First-principles data

Crystal, Symmetry, System, Functional, Remark, Result
ZrSi2, "Cmcm, No. 63", "Cu interstitial migration, with b the longest axis and c the shortest", RPBE on r2SCAN geometries, not checked against measurements, migration barrier (within the (010) plane) 2.10 eV; upper bound on the migration barrier (in all three dimensions) 4.00 eV; solution energy at the highest saddle (against bulk Cu) 2.83 eV
intermediate local minimum on the potential energy surface of the gas-phase protolysis RhF6 + HCl → RhClF5 + HF, -, "quartet, whose only reacting bonds are the old Rh-F and the new H-F", r2SCAN-D4//ωB97X-D3(BJ), not checked against measurements, enthalpy at 298 K relative to the separated reactants -6.1 kJ/mol
"surface-fluorinated α-Al2O3(0001), 10.2 F nm⁻²", -, "ligand transfer F* + AlCl2(CH3) → Cl* + AlFCl(CH3), which hands Cl to a top Al atom (originally bonded to 2 O and 2 F), lateral cell area of 1.37 nm²", rev-vdW-DF2//r2SCAN+rVV10, not checked against measurements; the starting site has a lower form, energy of the most strongly bound state found (relative to the separated reactants) -1.64 eV; reaction energy (from the most strongly bound state found to the separated products) 1.59 eV
(110) surface of germanium with one F atop every top-layer Ge atom, -, "etch step (*Ge)GeF3 + Br(g) → *Ge• + GeBrF3(g) (Br• breaking the last Ge-Ge back bond; once the site has reacted with 2 F2), lateral cell area of 1.36 nm²", HSE06-D3(BJ)//r2SCAN+rVV10 with a ωB97M-V cluster correction, r2SCAN+rVV10 missed its lab check on barriers; semilocal DFT tends to lower or remove radicals' barriers, activation barrier (from the adsorbed state) 0.40 eV
α-quartz SiO2, "P3_221, No. 154", "Na at an interstitial site paired with Ge substituting for Si (Na_i–Ge_Si), charge 0, spin 1/2, about C1 symmetry, nucleus: Na with 6 O at 2.19 to 2.41 Å, part of the defect, 2.76 Å from the atom with the most spin", DD-PBE0 on HSE06 geometries, this charge is never the stable one; the isotropic part lacks core polarization, isotropic ²³Na hyperfine coupling a 1.29 MHz; axial ²³Na hyperfine coupling b (A∥ = a + 2b) 0.43 MHz
a-In-Ga-O (cation ratio In:Ga = 1:5), -, "O atom (bonded to 3 Ga; 2.87 Å from the defect) at an O vacancy (charge +2; the missing O was bonded to 3 Ga; nearest metals Ga at 2.2 Å, Ga at 2.6 Å, Ga at 2.9 Å, Ga at 3.1 Å and Ga at 3.1 Å)", HSE06 on r2SCAN geometries, such values missed their lab check; a learned potential made the glass, quadrupole coupling C_Q of ¹⁷O 5.11 MHz
tetragonal SrTiO3, "I4/mcm, No. 140", "Os substituting for Ti (OsTi), spin magnetic moments of 1 and 0 μB in charge states -1 and -2, respectively", r2SCAN, depends on the cell's size; may include a distortion of the host itself; such values missed their lab check, "relaxation energy (charge -1, from the geometry of charge -2) 0.44 eV; Huang Rhys factor (charge -1, from the geometry of charge -2) 6.6; effective phonon energy (charge -1, along the -1/-2 configuration coordinate) 41 meV; relaxation energy (charge -2, from the geometry of charge -1) 0.46 eV; Huang Rhys factor (charge -2, from the geometry of charge -1) 6.9; effective phonon energy (charge -2, along the -1/-2 configuration coordinate) 42 meV"
Ge4SeS3, P-1, "As on Se's site, an ordered alloy", r2SCAN+rVV10, -, "unpaired electrons (charge 0) 1; unpaired electrons (charge -1) 0.0; local moment on the As atom (charge 0, in its PAW sphere) 0.17 μB"
a-InGaZnO4 (cooling rate 270 K/ps), -, "In atom (bonded to 6 O; 2.79 Å from the defect) at an O vacancy (charge +2; the missing O was bonded to 1 In and 2 Ga; nearest metals Ga at 2.0 Å, In at 2.1 Å, In at 2.8 Å, Ga at 3.0 Å and Ga at 3.1 Å)", r2SCAN, "such values missed their lab check, which had only other elements; a learned potential made the glass", quadrupole coupling C_Q of ¹¹⁵In 54 MHz; field-gradient asymmetry η 0.81
Si, "Fd-3m, No. 227", "Pt on Si's site at the perfect screw dislocation, Burgers vector 1/2⟨110⟩, line along ⟨110⟩, core structure: glide set, reconstructed with a double period, one defect per 15.4 Å of line", r2SCAN, this method missed its lab check, "binding energy to the dislocation (positive if they attract, Fermi level 0.21 eV above the valence band) 1.47 eV; binding energy to the dislocation (positive if they attract, Fermi level 0.57 eV above the valence band) 1.51 eV"
"Pd_Ni in δ-Ni2Si(100) (Ni-terminated, 0.7 Å below the surface)", -, b < a < c setting, rev-vdW-DF2, this method missed its lab check on pure metals, "segregation energy (from the like site 3.8 Å deep, negative if this site is favored) -0.43 eV"
baddeleyite-type HfO2, -, "Rh at an interstitial site (Rh_i), lowest-energy structure taken separately for each charge", HSE06, not checked against measurements, transition level above valence band (+1/-1) 4.27 eV; pressure coefficient of the transition level's height above the valence band (+1/-1) -2 meV/GPa; pressure coefficient of the transition level's depth below the conduction band (+1/-1) 3 meV/GPa
monoclinic ZrO2, "P2_1/c, No. 14", "Ag substituting for Zr (AgZr), spin magnetic moments of 1 and 0 μB in charge states 0 and -1, respectively", DD-r2SCAN, one charge is never the lowest (negative U); the same atoms are lower as another defect; the host also self-traps holes; such values missed their lab check, vertical emission energy if radiative (hole capture at charge -1) 0.19 eV; vertical photoionization energy (hole release from charge 0) 2.99 eV
gas-phase ligand exchange TiH(CH3)Cp2 + SiH4 → TiH2Cp2 + SiH3CH3, -, -, ωB97M-V//ωB97X-D3(BJ), not checked against measurements, reaction enthalpy at 298 K -28.5 kJ/mol; Gibbs energy of reaction at 100 °C and 1 bar -31.6 kJ/mol; Gibbs energy of reaction at 200 °C and 1 bar -32.4 kJ/mol; Gibbs energy of reaction at 300 °C and 1 bar -33.1 kJ/mol; Gibbs energy of reaction at 400 °C and 1 bar -33.8 kJ/mol
the aqueous cleavage of the Si-Si bond of Si(SiH3)F2-SiH3 (a cluster model of silicon) by water, -, "no further explicit waters, etchant at 1 mol/L, direct path with no adduct", ωB97M-V/SMD//B3LYP-D4, this method missed its lab check, "Gibbs energy barrier at 25 °C (largest rise from the reactants or any minimum reached first) 137.8 kJ/mol; log10 of the Eyring rate per bond in s⁻¹ (25 °C, in pure water) -11.3"
C-type Y2O3, -, "Fe substituting for Y (FeY), yttrium site having 6 oxygen neighbours, mean distance 2.28 Å, excess of spin-up over spin-down worth 4 μB at charge -1 and 3 μB at charge -2, charge -1 relaxed to a metastable form", DD-r2SCAN, -, mass-weighted displacement ΔQ between the charge states (-1/-2) 3.74 amu^½ Å; largest displacement of an atom between the charge states (-1/-2) 0.40 Å
beta-Si3N4, P63/m, "Mg on Si's site next to interstitial O, charge -1, spin 1/2, about Cs symmetry, nucleus: N with 2 Si at 1.64 to 1.66 Å and 1 Mg at 1.92 Å, 2.75 Å from the atom with the most spin, mean of 2 alike", PBEsol on HSE06 geometries, -, isotropic ¹⁴N hyperfine coupling a 0.68 MHz; axial ¹⁴N hyperfine coupling b (A∥ = a + 2b) 2.22 MHz; quadrupole coupling eQVzz/h of ¹⁴N 1.32 MHz; net spin on the atom (in its Voronoi cell) 0.042 electrons
gas-phase protolysis NbH3Cp2 + HCOOH → NbH3(HCOO)Cp + CpH, -, -, r2SCAN-D4//ωB97X-D3(BJ), the same calculation in ωB97M-V missed its lab check on transition metals' reaction enthalpies, reaction enthalpy at 298 K 84.5 kJ/mol
ZB AlN containing 8.33% strontium and 8.33% germanium (cation basis), -, "zero stress, one Al40Sr4Ge4N48 special quasirandom structure (SQS)", PBEsol, not checked against measurements, lattice constant a 4.472 Å
H interstitial near the SiO2–Si(110) interface, -, "depth of 4.4 Å in amorphous SiO2 from interface 1, 1 O neighbor(s) in charge state +1, 1 Si neighbor(s) in charge state -1", HISS, one site in one model; its rebonding leaves an atom further out short of a bond; its depth differs with its charge; the same calculation in HSE06 missed its lab check, effective correlation energy U (charge 0) -1.91 eV
amorphous In-Ga-Zn oxide (In:Ga:Zn = 10:1:1), -, "In atom (bonded to 6 O at 2.11 to 2.52 Å), defect-free, quenched sample 5", HSE06 on r2SCAN geometries, "such values missed their lab check, which had only other elements; a learned potential made the glass", quadrupole coupling C_Q of ¹¹⁵In 204 MHz
reaction TiCpCl3(g) + 2 SiH3CH3(g) → TiSi2(s) + CpH(g) + 2 CH4(g) + 3 HCl(g), -, -, optB88-vdW//rev-vdW-DF2, "this method missed its lab check, putting depositions too far uphill", electronic reaction energy 2.90 eV; reaction free energy with each gas at 1 bar (200 °C) 1.31 eV; reaction free energy with each gas at 1 bar (300 °C) 0.97 eV; reaction free energy with each gas at 1 bar (400 °C) 0.64 eV
amorphous In-Ga-Zn oxide (In:Ga:Zn = 2:1:2), -, "O atom (bonded to 1 In, 1 Ga and 2 Zn at 1.97 to 2.16 Å), defect-free, quenched sample 6", r2SCAN, such values missed their lab check; a learned potential made the glass, quadrupole coupling C_Q of ¹⁷O 2.89 MHz; field-gradient asymmetry η 0.75
Si4O5N2 glass, -, "reaction Si-N + HCl → Si-Cl + H-N of one molecule with one Si-N bond, one bond selected for low ETS, r = 1.62 Å, CN(attacked Si) = 4 N, CN(leaving N) = 2 Si, θ(Si–N–Si) = 142°", PBE0-D3(BJ) on r2SCAN+rVV10 geometries, a learned potential made the glass, "calculated gap of the cell at Γ (before the molecule comes) 5.80 eV; calculated gap of the cell at Γ (with the molecule beside it, before it reacts) 5.81 eV"
uncovered InAs(110) surface, -, "reaction H2S → SH* + H* (dissociative adsorption), 1.57 nm² slab cell", transition-state theory on HSE06-D3(BJ)//r2SCAN+rVV10, r2SCAN+rVV10 missed its lab check on barriers, "log10 of the rate constant of crossing the barrier in s⁻¹ (from the adsorbed state, 400 °C) 5.2"
"SiMe3(NMe2) adsorbed on bare tetragonal W2N(001), of the β-Mo2N type", -, "coverage 0.68 per nm², reacted: split into SiC4H12N (on W) and CH3 (on W), 1 Si-C bond opened", r2SCAN+rVV10, "this method missed its lab check; the surface is metastable, as it has a lower form; other products may be lower", reactive adsorption energy from the gas (negative if exothermic) -2.46 eV
HF2⁻-mediated Si–O bond scission in aqueous Si(C2H5)(CH3)2-OSiH3 (a molecular model of a silylated oxide or low-dielectric-constant film), -, "3 additional explicit water molecules, 1 M etchant, associative mechanism", ωB97M-V/C-PCM//B3LYP-D4, this method missed its lab check, "Gibbs energy of the reactant complex relative to the separated reactants (25 °C) 32.0 kJ/mol; Gibbs energy of the first transition state relative to the separated reactants (Si-F forms, 25 °C) 93.7 kJ/mol; Gibbs energy of the intermediate relative to the separated reactants (adduct, 25 °C) 84.3 kJ/mol; Gibbs energy of the second transition state relative to the separated reactants (Si-O breaks and H transfer, 25 °C) 87.8 kJ/mol; Gibbs energy of the product complex relative to the separated reactants (25 °C) 39.3 kJ/mol"
In2O3 in the amorphous phase, -, "In atom (bonded to 6 O at 2.09 to 2.37 Å) (the higher in coupling of 2 such), quenched sample no. 7, free of defects", HSE06 on r2SCAN geometries, "such values missed their lab check, which had only other elements; a learned potential made the glass", quadrupole coupling C_Q of ¹¹⁵In -236 MHz
adsorbate-free Si(001)-(2×1) strained biaxially by −3.0% in the surface plane, -, "neutral In atom on Si's site, 2.22 nm² slab cell", rev-vdW-DF2//r2SCAN+rVV10, r2SCAN+rVV10 missed its lab check; includes a rearrangement of the surface; may include the trapping of the dopant's carrier, segregation energy from the ninth atomic layer to the fourth atomic layer (under a dimer row) (negative if favourable) -0.27 eV
Hf0.75Zr0.25O2 (polar orthorhombic Pca2₁) doped with Sc on 12.5% of the cation sublattice and charge-balanced by vacancies on 3.12% of O sites, -, "zero external stress, single Hf21Zr7Sc4O62 SQS cell, concerted ferroelectric switching via tetragonal geometry", r2SCAN, the same calculation in r2SCAN+rVV10 missed its lab check; real films switch at far lower fields, intrinsic coercive field from the path's steepest slope (forward) 6.9 MV/cm; intrinsic coercive field from the path's steepest slope (backward) 6.7 MV/cm
amorphous indium gallium zinc oxide with an atomic ratio of In:Ga:Zn = 2:1:3, -, "In atom (bonded to 5 O; 3.05 Å from the defect) at an O vacancy (charge +2; the missing O was bonded to 2 In and 1 Zn; nearest metals Zn at 2.3 Å, In at 2.3 Å, In at 2.8 Å, In at 3.1 Å and In at 3.2 Å)", HSE06 on r2SCAN geometries, "such values missed their lab check, which had only other elements; a learned potential made the glass", quadrupole coupling C_Q of ¹¹⁵In 292 MHz
NiSi2, Fm-3m, N trapped at a vacancy of Si, RPBE on rescaled r2SCAN geometries, not checked against measurements, log10 of the vacancies per host atom needed to trap half of the N (100 °C) -3.8; log10 of the vacancies per host atom needed to trap half of the N (400 °C) -2.3; log10 of the vacancies per host atom needed to trap half of the N (800 °C) -1.6